First-principles data

crystal; space group; method; result
(NH₄)₆Tl₃Mg₈OsF₂₇; R-3; the study of doping limits (r2SCAN, against HSE06's band edges); n-type doping limit below the conduction band minimum 6.69 eV
α-Bi₂O₂(SeO₃); -; the study of doping limits (r2SCAN+rVV10, against HSE06's band edges); "n-type doping limit below the conduction band minimum 1.51 eV; p-type dopability limit above the valence band edge 1.29 eV"
ordered Ge₀.₈₇₅Si₀.₁₂₅; P-43m; the study of doping limits (r2SCAN, against HSE06's band edges); n-type doping limit below the conduction band minimum -0.45 eV
Cs₂Cu₂MgI₆; P2₁/m; the study of doping limits (r2SCAN+rVV10, against HSE06's band edges); n-type doping limit below the conduction band minimum 2.47 eV
Ga2GeTe2; P-3m1; the study of doping limits (r2SCAN+rVV10, against HSE06's band edges); "n-type doping limit below the conduction band minimum -0.02 eV; p-type dopability limit above the valence band edge -0.84 eV"
CdZn2Sn3N6; C2; the study of doping limits (r2SCAN+rVV10, against HSE06's band edges); "n-type doping limit below the conduction band minimum -1.63 eV; p-type dopability limit above the valence band edge 1.40 eV"
TeS₂; R-3m; the study of doping limits (r2SCAN+rVV10, against HSE06's band edges); "n-type doping limit below the conduction band minimum 0.13 eV; p-type dopability limit above the valence band edge 0.78 eV"
CsCdZn₃Ga₃Al₂Te₃Se₉; P1; the study of doping limits (r2SCAN+rVV10, against HSE06's band edges); "n-type doping limit below the conduction band minimum 1.02 eV; p-type dopability limit above the valence band edge 1.04 eV; minimum of the electron and hole doping limits 1.02 eV"
TiSi8N12; P21/m; the study of doping limits (r2SCAN, against HSE06's band edges); n-type doping limit below the conduction band minimum -0.31 eV
B₉C₂N₉; Pm; the study of doping limits (r2SCAN+rVV10, against HSE06's band edges); n-type doping limit below the conduction band minimum -0.45 eV
Li₂MgSnSe₄; Pc; the study of doping limits (r2SCAN+rVV10, against HSE06's band edges); "n-type doping limit below the conduction band minimum 0.86 eV; p-type dopability limit above the valence band edge 0.88 eV; minimum of the electron and hole doping limits 0.86 eV"
MgSc₈(SH)₆Se₂S₈; C2; the study of doping limits (r2SCAN, against HSE06's band edges); "n-type doping limit below the conduction band minimum 0.97 eV; p-type dopability limit above the valence band edge 1.00 eV; minimum of the electron and hole doping limits 0.97 eV"
Cu₂MgIn₂S₅; Cm; the study of doping limits (r2SCAN, against HSE06's band edges); "n-type doping limit below the conduction band minimum 0.16 eV; p-type dopability limit above the valence band edge 0.15 eV"
AgIn₃As₂S₂; P-4m2; the study of doping limits (r2SCAN+rVV10, against HSE06's band edges); "n-type doping limit below the conduction band minimum -0.64 eV; p-type dopability limit above the valence band edge 0.52 eV"
ordered In₀.₈Ga₀.₂As; C2; the study of doping limits (r2SCAN, against HSE06's band edges); "n-type doping limit below the conduction band minimum -1.09 eV; p-type dopability limit above the valence band edge -0.56 eV"
Ag₄HgGe₂S₇; Cc; the study of doping limits (r2SCAN, against HSE06's band edges); "n-type doping limit below the conduction band minimum 0.52 eV; p-type dopability limit above the valence band edge 0.48 eV; higher of the two doping limits, each measured into the gap from its band edge 0.52 eV"
BaC₂; R-3m; the study of doping limits (r2SCAN, against HSE06's band edges); n-type doping limit below the conduction band minimum -1.26 eV
Sr₃Si₂As₄; C2/c; the study of doping limits (r2SCAN+rVV10, against HSE06's band edges); "n-type doping limit below the conduction band minimum -0.62 eV; p-type dopability limit above the valence band edge -0.31 eV; minimum of the electron and hole doping limits -0.62 eV"
ordered Cd₀.₇₅Zn₀.₂₅O; Pmn2₁; the study of doping limits (r2SCAN, against HSE06's band edges); "n-type doping limit below the conduction band minimum -2.29 eV; p-type dopability limit above the valence band edge 0.36 eV"
SrLaInSeS₃; Pmc2₁; the study of doping limits (r2SCAN+rVV10, against HSE06's band edges); "n-type doping limit below the conduction band minimum 0.20 eV; p-type dopability limit above the valence band edge 0.98 eV; minimum of the electron and hole doping limits 0.20 eV"
Al17P18H3; Cm; the study of doping limits (r2SCAN, against HSE06's band edges); "n-type doping limit below the conduction band minimum 0.74 eV; p-type dopability limit above the valence band edge 1.16 eV; minimum of the electron and hole doping limits 0.74 eV"
KGaS2; C2/c; the study of doping limits (r2SCAN, against HSE06's band edges); n-type doping limit below the conduction band minimum 0.51 eV
Ca3SnTe4; Pm-3m; the study of doping limits (r2SCAN+rVV10, against HSE06's band edges); n-type doping limit below the conduction band minimum 0.51 eV
KBiO₃; P-31c; the study of doping limits (r2SCAN, against HSE06's band edges); "n-type doping limit below the conduction band minimum -1.26 eV; p-type dopability limit above the valence band edge 2.10 eV"
CdSiP2; I-42d; the study of doping limits (r2SCAN, against HSE06's band edges); "n-type doping limit below the conduction band minimum -0.09 eV; p-type dopability limit above the valence band edge -0.07 eV; higher of the two doping limits, each measured into the gap from its band edge -0.07 eV"
Hg₂SiTe₄; I-4; the study of doping limits (r2SCAN+rVV10, against HSE06's band edges); "n-type doping limit below the conduction band minimum 0.13 eV; p-type dopability limit above the valence band edge 0.07 eV"
Zn₂Al₂S₅; P2₁; the study of doping limits (r2SCAN, against HSE06's band edges); "n-type doping limit below the conduction band minimum 1.19 eV; p-type dopability limit above the valence band edge 1.25 eV"
Cs₃BiO₃; P2₁3; the study of doping limits (r2SCAN+rVV10, against HSE06's band edges); n-type doping limit below the conduction band minimum 0.54 eV
Na₃SbBr₆; P2₁/c; the study of doping limits (r2SCAN+rVV10, against HSE06's band edges); n-type doping limit below the conduction band minimum 2.17 eV
Cu₃Zn₂TaO₆; C2/m; the study of doping limits (r2SCAN, against HSE06's band edges); n-type doping limit below the conduction band minimum 1.73 eV
SrY₂Se₄; Pnma; the study of doping limits (r2SCAN+rVV10, against HSE06's band edges); "n-type doping limit below the conduction band minimum -0.52 eV; p-type dopability limit above the valence band edge -0.10 eV; minimum of the electron and hole doping limits -0.52 eV"
(NH₄)₆Rb₃TlMg₉RuF₃₀; P1; the study of doping limits (r2SCAN, against HSE06's band edges); n-type doping limit below the conduction band minimum 4.05 eV